Calculated properties

| Formula | System | Theory | Remark | Energy of the final state relative to the neutral dangling bond alone and H2 in the gas [eV] |
|---|---|---|---|---|
| a Si dangling bond (backed by three O) near the interface of SiO2 on Si(001) (model 2) | 2.6 Å into the amorphous SiO2 from interface 1, total charge 0, reaction: Si• + H2 → Si-H + H | RPBE | one path at one site in one model; the products have a lower arrangement; the same calculation in HSE06 missed its lab check | 0.90 |